At the PBEsol level, Al substituting for Ge in Ni4GeSi3 (R3) (1 in 4) shows a substitution energy of -1.34 eV.
At the r2SCAN+rVV10 level, neutral Te on the W site (next to 2 Mo and 6 Te) in ordered W0.5Mo0.5Se0.25Te1.75 (Pm) (24-site supercell, all Δμ = 0 relative to the elemental phases) (remark: doubtful: it includes the strain energy of another functional's geometry) shows a formation energy of 2.68 eV.
According to MACE-MPA-0 (machine-learned potential), AuAg3 (R-3m) has a formation energy of -0.02 eV/atom.
According to PBEsol, a neutral Sn monovacancy in Ca3SnH2 (Cmcm) (24-atom supercell) has a mean outward shift of the defect site's first shell of neighbours of 0.029 Å and a largest shift of a host atom of 0.154 Å.
At the HSE06@PBE level, a (110)-oriented Cs2RbI3 surface (I4/mmm) (15.1 Å thin film) shows an ionization potential of 6.15 eV.
At the PBEsol level, a (001) surface slab of TiO2 (thickness ≈ 9 Å, Se substituted for the outermost O) shows an electron affinity of 5.02 eV.
At the r2SCAN level, the (110) surface of Li2PtSb (F-43m) (13.5 Å film) shows a work function of 4.10 eV.
At the PBEsol level, Se substituting for N (site 2 of 3) in NbMo3CN3 (P3m1) (1 in 12) shows a density of states within about 0.4 eV of the Fermi level of 0.399 states/eV per atom.
According to optB88-vdW, a neutral Mo-on-Ta antisite in TaMoSe4 (P-6m2) (under -0.75% of biaxial strain in the (0001) plane, 24-atom cell, from the pure elements) (remark: doubtful: it includes the strain energy of another functional's geometry) has a formation energy of 0.32 eV.
According to PBEsol, a neutral In monovacancy in ordered Sc0.75In0.25N (R-3m) (32-atom supercell) (remark: doubtful) has a net spin moment of the cell of 0.278 μB and a largest spin moment on one atom of 0.027 μB.
According to HSE06@PBE, a (11-20)-oriented BaHgO2 surface (R-3m) (6.3 Å thin film) has an ionization potential of 5.15 eV.
At the PBE level, ordered Si0.5Ge0.5C2N4 (P-43m) shows a density of 1.382 g/cm³, a mean distance to the nearest neighbour of 1.284 Å, a lattice constant a of 6.793 Å, a mean distance from Si to its 4 nearest neighbours of 1.685 Å and a mean distance from Ge to its 4 nearest neighbours of 1.779 Å.
At the LDA level, a (10-10)-oriented MoGe surface (P6/mmm) (10.9 Å thin film) shows a work function of 4.54 eV.
According to PBEsol, a neutral Cd monovacancy in ordered CdTe0.5Se0.5 (C222) (biaxial ε∥ = -3.6% in (110) ({100} in cubic indices), 32 atoms/cell) has a mean outward shift of the defect site's first shell of neighbours of -0.315 Å and a largest shift of a host atom of 0.436 Å.
At the r2SCAN level, Ge replacing Al in fluorite-type Al2Cu (Ge doping level: 12.5%) (remark: doubtful) shows a density of states within about 0.4 eV of the Fermi level of 0.281 states/eV per atom.
At the PBEsol+D3 level, a two-dimensional (2D) nanosheet of SbGaSe2Te (R3m) (N = 3 layers) (remark: doubtful: it includes the strain energy of another functional's geometry) shows a cleavage energy of 0.53 J/m2.